DFT results

When a NH₂-treated Si dangling bond (N3 back-bonded) near the Si₃N₄/GaN interface on the polar faces (amorphous Si₃N₄ on GaN(0001̄) (N face), interface no. 2, 1.0 Å from the interface into the Si₃N₄) is calculated with HISS (remark: one site in one model; the site was built around H, so may be tight; a lower structure may be missing; not checked against measurements), the dissociation energy into the defect plus a free NH₂ radical (positive if bound), charge 0 conserved is 4.43 eV, the energy released on binding a free NH₂ radical, Fermi level at the middle of the GaN band gap is 3.10 eV and the binding energy of NH₂ (positive for bound) referenced to the free NH₂ radical, EF at the conduction-band minimum of GaN is 4.17 eV.
We ran r2SCAN on a C dangling bond (backed by three Si) with added NH2 near the interface of SiO2 on the polar faces of 4H-SiC (1.0 Å into the 4H-SiC from interface 2, the C face, (000-1), of 4H-SiC against SiO2) (remark: one site in one model; the site was built around H, so may be tight; a lower structure may be missing; its depth differs with its charge; not checked against measurements) and found that its dissociation energy into the defect plus a free NH₂ radical (positive if bound), charge 0 conserved is 2.31 eV, its binding energy (positive if bound) relative to a free NH2 radical (Fermi level at the VBM of 4H-SiC) is 2.60 eV, its binding energy (positive if bound) relative to a free NH2 radical (Fermi level at mid-gap of 4H-SiC) is 2.31 eV and its binding energy (positive if bound) relative to a free NH2 radical (Fermi level at the CBM of 4H-SiC) is 1.08 eV.
When a Ga dangling bond (backed by three N) with added NH2 near the interface of Al2SiO5 on GaN(0001) (depth 0.8 Å in the GaN, Ga-polar (0001) face against Al₂SiO₅, interface 1) is calculated with HISS (remark: one site in one model; the site was built around H, so may be tight; a lower structure may be missing; the passivant also bonds to other atoms; its depth differs with its charge; not checked against measurements), the dissociation energy into the defect plus a free NH₂ radical (positive if bound), charge 0 conserved is 2.86 eV, the energy released on binding a free NH₂ radical, Fermi level at the middle of the GaN band gap is 1.48 eV and the binding energy of NH₂ (positive for bound) referenced to the free NH₂ radical, EF at the conduction-band minimum of GaN is 2.86 eV.